Calculated properties

Formula; Symmetry; Case; Method; Remark; Defect formation energy [eV]
WMn₂Si; P4/mmm, No. 123; neutral vacant W site, 32-atom simulation cell, with respect to the elemental phases; vdW-DF2; doubtful: it includes the strain energy of another functional's geometry; 0.96